At the r²SCAN level, MnSnBr6 (space group R-3) shows a cell volume per atom of 29 Å3/atom.
According to HISS, Ge$_2$NbTi$_2$Zr (space group I4mm, No. 107) has a cell volume per atom of 17 Å3/atom.
According to PBEsol, Cu$_5$Pd$_3$ (space group Cmmm, No. 65) (ε_[001] = +2.4%, uniaxial) has a cell volume per atom of 13 Å3/atom.
At the r²SCAN level, La2RuGe (space group Amm2) shows a cell volume per atom of 26 Å3/atom.
At the PBEsol level, BaSr3SbBr5 (space group Imm2) (-2.4% biaxial strain in the (010) plane) shows a cell volume per atom of 35 Å3/atom.
According to SevenNet-l3i5 (machine-learned potential), Cl$_6$PbRh (space group R-3m, No. 166) (remark: doubtful: it relaxed to a cell whose proportions differ from the given one's by over 8%) has a cell volume per atom of 31 Å3/atom.
At the PBEsol level, CN (space group Pnnm) (-3% biaxial strain in the (010) plane) shows a cell volume per atom of 6 Å3/atom.
According to PBEsol, InGa2PAs2 (space group Cm) has a cell volume per atom of 23 Å3/atom.